{"formula": "LiVO3", "sg": "P-1", "xc": "r2SCAN", "shear modulus [GPa]": 21, "elastic modulus [GPa]": 54}
{"formula": "orthorhombic Ca5Rh14B10 (calcium rhodium boride)", "sg": "Fmmm", "xc": "r2SCAN", "shear modulus [GPa]": 101, "elastic modulus [GPa]": 258}
{"formula": "PbPtTe", "sg": "P213", "xc": "r2SCAN+rVV10", "shear modulus [GPa]": 44, "elastic modulus [GPa]": 116}
{"formula": "tetragonal Fe-Co-Ga compound FeCo5Ga4", "sg": "P4/mmm", "xc": "r2SCAN", "shear modulus [GPa]": 96, "elastic modulus [GPa]": 247}